Simulation summary

oxygen-vacancy–sulfur complex near the interface of an amorphous SiO2 film on amorphous InGaZnO4, at a depth of 0.7 Å in amorphous InGaZnO4 from interface 2 / HISS (remark: one site in one model; not checked against measurements) / E_b(S) at constant q = +1 (vs. free S atom, E_b > 0 means bound) 2.77 eV / E_b(S) at constant q = 0 (vs. free S atom, E_b > 0 means bound) 4.83 eV
an O vacancy with added S near the interface of amorphous HfO2 on amorphous In2O3, 5.4 Å into the amorphous HfO2 from interface 1 / r2SCAN (remark: one site in one model; not checked against measurements) / E_b(S) at constant q = +1 (vs. free S atom, E_b > 0 means bound) 3.92 eV / E_b(S) at constant q = 0 (vs. free S atom, E_b > 0 means bound) 5.76 eV
Si dangling bond (backed by two O and one Si) with added S near the interface of SiO2 on Si(110), at a depth of 1.4 Å in amorphous SiO2 from interface 1 / HISS (remark: one site in one model; the site was built around H, so may be tight; a lower structure may be missing; the passivant also bonds to other atoms; not checked against measurements) / E_b(S) at constant q = +1 (vs. free S atom, E_b > 0 means bound) 2.87 eV / E_b(S) at constant q = 0 (vs. free S atom, E_b > 0 means bound) 3.06 eV / E_b(S) at constant q = -1 (vs. free S atom, E_b > 0 means bound) 4.85 eV / S detachment energy to a free atom (electron chemical potential at the Si valence band top, positive if bound) 2.87 eV / binding energy relative to an isolated S atom with the Fermi level at Si midgap (positive = bound) 3.57 eV / E_b vs. free S atom (E_F = E_C of Si, positive if bound) 4.34 eV
a Si dangling bond (backed by three O) with added S near the interface of SiO2 on Si0.75Ge0.25(001) strained to Si, 3.6 Å into the amorphous SiO2 from interface 2 / HISS (remark: one site in one model; the site was built around H, so may be tight; a lower structure may be missing; not checked against measurements) / E_b(S) at constant q = 0 (vs. free S atom, E_b > 0 means bound) 3.76 eV / E_b(S) at constant q = -1 (vs. free S atom, E_b > 0 means bound) 5.46 eV / energy gain upon attaching an isolated sulfur atom with the electron chemical potential at the VBM of Si0.75Ge0.25 3.75 eV / E_b vs. free S atom (E_F = E_v + E_g/2 in Si0.75Ge0.25, > 0 if bound) 4.05 eV / E_b vs. free S atom (E_F = E_c of Si0.75Ge0.25, > 0 if bound) 4.64 eV